When MgSiO3 (enstatite, Pbca) is measured, the band gap is 8.8 eV (300 K, normal-incidence specular reflectance). Calculations on akimotoite (magnesium metasilicate) with CAM-B3LYP yield a calculated band gap of 11.57 eV. With HISS, we obtain for monoclinic ordered Mg₀.₅Zn₀.₅Se (Cm) a calculated band gap of 3.42 eV.